Calculated properties

1. MoN (space group P63/mmc), Mn substituting for Mo (site 2 of 2), 1 in 16: DFT (PBE) lattice constant a 2.858 Å, c 11.38 Å, average distance from the impurity site to the 6 nearest atoms 2.224 Å, lattice volume change on a per-atom basis -0.444 %
2. ordered Al0.5Ga0.5Te, 2D slab: DFT (r2SCAN) lattice constant a 4.087 Å, b lattice parameter 10.05 Å, z_max − z_min of the atomic positions 3.580 Å
3. cubic perovskite CsHgF3: DFT (PBE) lattice constant a 4.673 Å, ρ 6.355 g/cm3, mean nearest-neighbour (NN) spacing 2.530 Å, mean nearest-neighbour (NN) distance of mercury for a coordination number of 6 2.336 Å; vs expt.: a = 4.57 Å (cubic perovskite)
4. 2H-SiC (space group P63mc): DFT (PBEsol) lattice constant a 3.076 Å, c 5.048 Å, ρ 3.220 g/cm3, mean nearest-neighbour (NN) spacing 1.883 Å, mean nearest-neighbour (NN) distance of silicon for a coordination number of 4 1.887 Å; vs expt.: a = 3.08 Å (2H, approximate value), density = 3.2 g/cm³ (2H wurtzite, single crystal, X-ray density, X-ray diffraction)
5. TaWMoN3 (space group Pmn21): DFT (PBEsol) lattice constant a 2.877 Å, b lattice parameter 8.550 Å, c 4.991 Å
6. MgZnO2 (space group Pmm2), Bi substituting for Zn (site 1 of 3), 8.33% Bi: DFT (PBEsol) lattice constant a 3.052 Å, b lattice parameter 4.302 Å, c 9.146 Å, average distance from the impurity site to the 6 nearest atoms 2.302 Å, lattice volume change on a per-atom basis 4.812 %
7. ordered In0.5Ga0.5As0.5Sb0.5 (space group P3m1), point defect Sn(Sb), 25% Sn-doped, at a (0001) biaxial strain of +0.5% (ordered structure's axes): DFT (PBE) lattice constant a 4.393 Å, c 7.319 Å, average distance from the impurity site to the 4 nearest atoms 2.765 Å, lattice volume change on a per-atom basis 0.986 %
8. HfTiC (space group Cmmm): DFT (PBE) lattice constant a 7.073 Å, b lattice parameter 7.703 Å, c 3.257 Å, ρ 8.921 g/cm3, mean nearest-neighbour (NN) spacing 2.181 Å, closest atom–atom distance 2.133 Å
9. Ge3Si7 (space group Cm), C substituting for Ge (site 2 of 2), 1 in 9: DFT (PBE) lattice constant a 6.681 Å, b lattice parameter 19.31 Å, c 3.861 Å, average distance from the impurity site to the 4 nearest atoms 2.007 Å, lattice volume change on a per-atom basis -4.578 %
10. chalcopyrite MgSiAs2, point defect Ge(As), 1 out of 16: DFT (r2SCAN) lattice constant a 5.922 Å, c 10.71 Å, average distance from the impurity site to the 4 nearest atoms 2.531 Å, lattice volume change on a per-atom basis 0.467 %
11. Ga3As2Sb (space group Cc): DFT (PBEsol) lattice constant a 12.32 Å, b lattice parameter 7.112 Å, c 7.911 Å, ρ 5.383 g/cm3, mean nearest-neighbour (NN) spacing 2.489 Å, β (conventional cell) 121.1 °
12. ZrCoBi (space group F-43m), point defect Fe(Co), 25% Fe substitution: DFT (PBEsol) lattice constant a 6.157 Å, average distance from the impurity site to the 8 nearest atoms 2.671 Å, lattice volume change on a per-atom basis 0.812 %
13. ordered MgSn0.5Si0.5O3 (space group R3), point defect Al(Mg) (site 1 of 2), 1 out of 8: DFT (PBEsol) lattice constant a 5.062 Å, c 13.46 Å, average distance from the impurity site to the 6 nearest atoms 1.980 Å, lattice volume change on a per-atom basis -0.423 %
14. Ga2Al2N3As (space group P3m1), point defect Mg(Al) (next to 4 N), 1 out of 8: DFT (PBE) lattice constant a 3.351 Å, c 11.40 Å, average distance from the impurity site to the 4 nearest atoms 2.110 Å, lattice volume change on a per-atom basis 0.459 %
15. H2CdO2 (space group P-3m1), under +1% of biaxial strain in the (0001) plane (on the ordered crystal's own axes): rev-vdW-DF2 lattice constant a 3.578 Å, c 4.575 Å; vs expt.: unstrained H2CdO2 (hexagonal, P-3m1): a = 3.487, c = 4.679 Å
16. TiSe2, sheet: DFT (PBE) lattice constant a 3.540 Å, mean nearest-neighbour (NN) spacing 2.564 Å, z_max − z_min of the atomic positions 3.095 Å, mean nearest-neighbour (NN) distance of titanium for a coordination number of 6 2.564 Å
17. TiO2 (space group P3_121), point defect F(O), 1 out of 18: DFT (r2SCAN) lattice constant a 5.734 Å, c 6.292 Å, average distance from the impurity site to the 2 nearest atoms 1.941 Å, lattice volume change on a per-atom basis 0.917 %
18. Mg4S3Te (space group P3m1): DFT (PBEsol) lattice constant a 4.156 Å, c 13.31 Å
19. rhombohedral BaTiO3 (space group R3m), point defect La(Ba), 25% La substitution: DFT (PBEsol) lattice constant a 5.605 Å, c 6.865 Å, average distance from the impurity site to the 12 nearest atoms 2.744 Å, lattice volume change on a per-atom basis -3.117 %
20. AlB2-type ZrB2 (space group P6/mmm): DFT (r2SCAN) lattice constant a 3.167 Å, c 3.552 Å; vs expt.: a = 3.17 Å (AlB2 type)
21. CaF2 (space group I4/mmm), point defect O(F), 12.5% O doping, -2% biaxial strain in the (001) plane: DFT (PBEsol) lattice constant a 3.760 Å, c 5.580 Å, average distance from the impurity site to the 4 nearest atoms 2.361 Å, lattice volume change on a per-atom basis 1.575 %
22. ordered SrZr0.5Ti0.5O3 (space group I4/m), point defect Y(Zr), 1 out of 4: DFT (PBEsol) lattice constant a 5.682 Å, c 8.054 Å, average distance from the impurity site to the 6 nearest atoms 2.188 Å, lattice volume change on a per-atom basis 1.892 %
23. ordered Hf0.5Ti0.5Si2 (space group Amm2), point defect Al(Si) (site 3 of 4), 25% Al substitution: DFT (PBE) lattice constant a 3.655 Å, b lattice parameter 3.688 Å, c 14.02 Å, average distance from the impurity site to the 8 nearest atoms 2.704 Å, lattice volume change on a per-atom basis 2.360 %
24. Se (space group P3_121), point defect I(Se), doped at 1 in 27, biaxially strained by -1% in the (0001) plane: DFT (PBEsol) lattice constant a 4.017 Å, c 5.313 Å, average distance from the impurity site to the 2 nearest atoms 2.878 Å, lattice volume change on a per-atom basis 2.736 %